{"compound": "CrCu3Pt4", "space_group": "C2/m", "system": "Pd substitutional on Cu (Pd_Cu) (next to 4 Cr and 8 Pt), site fraction 1/12", "method": "PBEsol", "density of states N(E) averaged over approximately E_F ± 0.4 eV [states/eV per atom]": 0.774, "total spin magnetic moment of the cell [μ_B]": 10.38, "largest on-site spin moment [μ_B]": 2.414}